DFT results

[r²SCAN] cubic Ra₂LaOsO₆ (110) surface (Fm3̄m), 6.1 Å film (remark: not the ground state): ionization potential (IP) = 2.81 eV
[WC] BaAlSnH, (11-20) film, about 11 Å thick (on the ordered crystal's own axes), with I for the outermost H: ionization potential (IP) = 4.12 eV